Computed values

| crystal | space group | system | functional | theoretical energy gap E$_g$ of the framework with all Li atoms removed [eV] |
|---|---|---|---|---|
| LiNi$_4$O$_4$F | P4/nmm | element: Li | r2SCAN+U | 0.00 |